First-principles data

Q: What does PET-OMat-S (machine-learned potential) give for ZrTiSi4 [F222] (+1.2% uniaxial strain along [100])?
A: The strain energy is 1.755 meV/atom and the uniaxial stress (tension positive) is 2.989 GPa.

Q: What does PET-OMAD-S (machine-learned potential) give for SnSiC$_{2}$ [R3m, no. 160] (biaxial ε$_{∥}$ = +2.4%, (0001) plane)?
A: The strain energy is 16.29 meV/atom and the mean biaxial stress (tension positive) is 7.893 GPa.

Q: What does PBEsol give for aluminium arsenate (AlAsO$_{4}$) [I$\bar{4}$, no. 82] (uniaxial strain ε = -3% along [001])?
A: The strain energy is 1.637 meV/atom and the uniaxial stress (tension positive) is -0.917 GPa.

Task: estimate the PET-OMat-S (machine-learned potential) result for LaPbAlNbO$_{6}$ [F$\bar{4}$3m, no. 216] (biaxial ε$_{∥}$ = +2%, (111) plane).
Answer: strain energy 5.003 meV/atom and mean biaxial stress (tension positive) 3.409 GPa

Task: estimate the MACE-MPA-0 (machine-learned potential) result for InAlO$_{3}$ [R3c, no. 161] (biaxial ε$_{∥}$ = -1%, (0001) plane).
Answer: strain energy 2.955 meV/atom and mean biaxial stress (tension positive) -4.497 GPa

Q: What does PET-OMat-S (machine-learned potential) give for α-quartz silicon dioxide [P3$_{1}$21, no. 152] (biaxial ε$_{∥}$ = -0.75%, (0001) plane)?
A: The strain energy is 0.450 meV/atom and the mean biaxial stress (tension positive) is -0.735 GPa.

Q: What does MACE-MPA-0 (machine-learned potential) give for HfZrGe$_{2}$O$_{8}$ [I$\bar{4}$, no. 82] (ε$_{biax}$ = +3% in the (100) plane, all other strains zero)?
A: The strain energy is 25.86 meV/atom and the mean biaxial stress (tension positive) is 12.01 GPa.

Q: What does PET-OMat-S (machine-learned potential) give for In$_{2}$AlSbAs$_{2}$ [I$\bar{4}$m2, no. 119] (biaxial ε$_{∥}$ = -1%, (001) plane)?
A: The strain energy is 1.255 meV/atom and the mean biaxial stress (tension positive) is -0.689 GPa.

Q: What does rigid-ion Morse (force field) give for Mg3Zn5O8 [P3m1] (+3% uniaxial strain along [1-100], other dimensions held)?
A: The strain energy is 6.324 meV/atom and the uniaxial stress (tension positive) is 5.654 GPa.

Task: estimate the PET-OMat-S (machine-learned potential) result for LiF$_{2}$H [R$\bar{3}$m, no. 166] (biaxial ε$_{∥}$ = +2%, (0001) plane).
Answer: strain energy 1.474 meV/atom and mean biaxial stress (tension positive) 1.292 GPa

Q: What does LDA give for lithium metathiogermanate (Li$_{2}$GeS$_{3}$) [Cc, no. 9] (applied [001]–[010] shear of +3.38%) (remark: doubtful: it includes the strain energy of another functional's geometry)?
A: The strain energy is 1.454 meV/atom.

Task: estimate the PET-OMat-S (machine-learned potential) result for Ag$_{11}$CuSn$_{4}$ [Amm2, no. 38] (biaxial ε$_{∥}$ = +2.4%, (001) plane).
Answer: strain energy 4.748 meV/atom and mean biaxial stress (tension positive) 1.615 GPa